Computed values

* adsorbate-free Cu(100) surface, ordered monolayer of the phosphonic acid C8H19O3P (R-PO(OH)2 → RPO3H* + ½ H2, R = octyl), Γ = 5.26 molecules nm⁻², 2/cell: r2SCAN+rVV10 on rev-vdW-DF2 geometries (remark: this kind of calculation missed its lab check; such changes were mostly too negative; a proton has passed between the heads, so the equation gives their average form) change in work function on coating -0.91 eV
* (001) face of bare monoclinic HfO₂, ordered monolayer of the thiol C12H26S (R-SH → RS* + H*, R = dodecyl, H* on a surface anion), Γ = 3.79 molecules nm⁻², 1/cell: BEEF-vdW on rev-vdW-DF2 geometries (remark: this kind of calculation missed its lab check; such changes were mostly too negative) change in work function on coating (the step in the vacuum level, with no band bending) -1.15 eV
* bare (0001)-oriented α-Al₂O₃ substrate, ordered monolayer of the thiol C12H23F3S (R-SH → RS* + H*, R = 12,12,12-trifluorododecyl, H* on a surface anion), Γ = 3.83 molecules nm⁻², 3/cell: BEEF-vdW on rev-vdW-DF2 geometries (remark: this kind of calculation missed its lab check; such changes were mostly too negative; includes a rearrangement of the surface; a surface atom has sunk, which raises the work function, and another form may be as low) change in work function on coating (the step in the vacuum level, with no band bending) 3.47 eV
* adsorbate-free Mo(110) surface, ordered monolayer of the thiol C11H24S (R-SH → RS* + ½ H2, R = undecyl), Γ = 4.09 molecules nm⁻², 2/cell: BEEF-vdW on rev-vdW-DF2 geometries (remark: this kind of calculation missed its lab check; such changes were mostly too negative) change in work function on coating -1.70 eV
* adsorbate-free W(110) surface, ordered monolayer of the alcohol C8H18O (R-OH → RO* + ½ H2, R = octyl), Γ = 4.04 molecules nm⁻², 2/cell: r2SCAN+rVV10 on rev-vdW-DF2 geometries (remark: this kind of calculation missed its lab check; such changes were mostly too negative) change in work function on coating -2.33 eV